Calculated properties

| Crystal | Symmetry | Case | Method | Result |
|---|---|---|---|---|
| CO$_{2}$-III | - | at 4 GPa | HSE06+D3 | conduction-band effective mass 0.94 m₀ |
| Pd$_{2}$CuPb | #59 | - | DFT (r2SCAN) | crystal density 12.28 g/cm3; average distance from each atom to its closest neighbor 2.738 Å; cell parameter a 4.654 Å; b lattice parameter 5.735 Å; unit-cell parameter c 4.900 Å; mean distance d$_{avg}$ of the 12 nearest atoms from the Pb site 2.867 Å |
| Ag$_{2}$ZnSiSe$_{2}$Te$_{2}$ | #5 | +2% uniaxial strain along [100], other dimensions held | DFT-PBEsol | E$_{strain}$ 2.188 meV atom⁻¹; σ (uniaxial, tension positive) 1.531 GPa |
| MgNiC$_{2}$O$_{6}$ | #148 | - | PBEsol+SOC | magnetic moment per atom 0.2 μB/atom |
| ordered PbGe$_{0.75}$Sn$_{0.25}$ | #35 | - | DFT (r2SCAN) | atomic volume 33 Å3/atom |
| Ni$_{8}$Zn | #139 | +2% uniaxial strain along [110] | DFT (r2SCAN) | magnetic moment per atom 0.5 μB/atom |
| post-perovskite MgGeO$_{3}$ | - | at 2 GPa | DFT (r2SCAN) | orientationally averaged effective hole mass (harmonic average) 1.666 m₀ |
| Ta2Pd | I4/mcm | - | PET-OMat-S (machine-learned potential) | lowest optical phonon frequency at Γ (imaginary shown as negative) 70.38 1/cm |